Computed values

Within DFT (PBE), WIrO4(010) in Cmmm (6.8 Å thick layer) is found to have a mean distance to the nearest neighbour of 1.981 Å, a distance between the film's outermost nuclei of 6.082 Å and a shortest distance between two atoms of 1.958 Å.
A Mn substitutional on Fe in rhombohedral bismuth ferrite in R3c (1-in-6 replacement) was studied in HSE06 hybrid DFT, where its calculated widest gap near the Fermi level equals 2.652 eV, its calculated gap between filled and empty levels equals 2.652 eV, its net spin moment of the cell equals 1 μB and its largest spin moment on one atom equals 3.928 μB.
A Bi substitutional on Se in β-indium monoselenide (1-in-16 replacement) was studied in PBE+D3(BJ) (remark: doubtful), where its lattice constant c equals 16.93 Å and its mean distance from the doped site to its 3 nearest neighbours equals 2.894 Å.
A B substitutional on C (site 2 of 6) in SnSi5C6 in P3m1 (1-in-24 replacement) was studied in MACE-MPA-0+D3(BJ) (machine-learned potential), where its substitution energy equals 1.59 eV.